Simulation summary

crystal  symmetry  case  functional  remark  result
RaTcO₃  P6₃/mmc, no. 194  -  r²SCAN  -  maximum on-site magnetic moment 1.44 μ_B; μ_0M 0.00 T; energy of the lowest non-ferromagnetic order relative to the ferromagnetic state -273 meV per magnetic atom
Ni5Ga2Al  Cmmm  -  r²SCAN  -  net magnetization 0.00 μ_B/atom
Cs₂LiGe₃As  P2₁3, no. 198  -  HSE  -  theoretical energy band gap 2.27 eV
TiPd₈ (211)  I4/mmm, no. 139  -  r²SCAN  -  vacuum work function 4.65 eV
Si₁₆C₁₅N (110)  Cm, no. 8  -  r²SCAN  may be polar  E_surf 2.56 J m-2
K₄IrCuSn₉  Fmm2, no. 42  -  r2SCAN+rVV10  -  volume 33.9 Å3/atom
BiScO3  C2/c  interstitial Na  the study of a defect (r2SCAN, against HSE06's band edges)  -  defect formation energy at mid-gap under the most favorable growth conditions 1.40 eV; Na_i formation energy (E_F at midgap, elemental Na reference) -0.34 eV
Ba₂O(N₃)F  C2/c, no. 15  -  r2SCAN+rVV10  -  D_calc 4.48 g cm⁻³; ΔE vs. competing phases 7 meV per atom; cohesion energy 5.11 eV atom⁻¹